DFT results

| Compound | Space group | Functional | Total magnetic moment per atom [μ_B/atom] |
|---|---|---|---|
| PbS | P6₃/mmc | r2SCAN+rVV10 | 0.0 |
| ZnSn₂Sb₂ | Cmc2₁ | r2SCAN+rVV10 | 0.0 |
| MoSiO₅ | P4/n | r²SCAN | 0.0 |
| ZnIn2SnO6 | Ibca | r2SCAN+rVV10 | 0.0 |
| ZrGe₂ | Cmcm | r²SCAN | 0.0 |
| CTeO₅ | C2/c | r2SCAN+rVV10 | 0.0 |
| Ga₃WN₅ | Cmc2₁ | r²SCAN | 0.0 |
| Fr₂KSb | P4/nmm | r2SCAN+rVV10 | 0.0 |